First-principles data

DFT (r2SCAN) run on Nb3Si2 in P4/mbm, -3% biaxial strain in the (110) plane, other dimensions held finished: average distance from each atom to its closest neighbor = 2.482 Å, shortest Si–neighbor distance in the first coordination shell = 2.340 Å, largest Si–ligand distance in the first coordination shell = 2.636 Å
hybrid DFT (HSE06) run on Ca2AgCuS2F2 in No. 115, constrained to the Sr2AgCuS2F2 lattice finished: average distance from each atom to its closest neighbor = 2.511 Å, mean distance d_avg of the 4 nearest atoms from the Ca site = 2.408 Å
hybrid DFT (HSE06) run on TaNbO5 in No. 8, shear strain of +1.5% between the [001] and [010] directions finished: average distance from each atom to its closest neighbor = 1.855 Å, shortest O–neighbor distance in the first coordination shell = 1.822 Å, largest O–ligand distance in the first coordination shell = 2.085 Å
hybrid DFT (HSE06) run on anticotunnite Li2O, [001] axis strained by +1.5%, remaining dimensions unchanged finished: average distance from each atom to its closest neighbor = 1.949 Å, shortest O–neighbor distance in the first coordination shell = 1.948 Å, largest O–ligand distance in the first coordination shell = 2.047 Å
DFT (PBEsol) run on CrRh3 in No. 221, +2% (001) biaxial strain, out-of-plane dimension fixed finished: average distance from each atom to its closest neighbor = 2.670 Å, shortest Rh–neighbor distance in the first coordination shell = 2.670 Å, largest Rh–ligand distance in the first coordination shell = 2.697 Å
DFT (r2SCAN) run on Sr3Cu2Zn2As4 in No. 164, +2.4% (0001) biaxial strain, out-of-plane dimension fixed finished: average distance from each atom to its closest neighbor = 2.732 Å, shortest Zn–neighbor distance in the first coordination shell = 2.588 Å, largest Zn–ligand distance in the first coordination shell = 2.602 Å
hybrid DFT (HSE06) run on wolframite-type ScTaO4, [010] axis strained by +2.4%, remaining dimensions unchanged finished: average distance from each atom to its closest neighbor = 1.960 Å, shortest Ta–neighbor distance in the first coordination shell = 1.897 Å, largest Ta–ligand distance in the first coordination shell = 2.145 Å
DFT (PBEsol) run on Ba2TiSnO6 in Fm-3m, -2.25% biaxial strain in the (001) plane, other dimensions held finished: average distance from each atom to its closest neighbor = 2.120 Å, shortest Sn–neighbor distance in the first coordination shell = 2.030 Å, largest Sn–ligand distance in the first coordination shell = 2.074 Å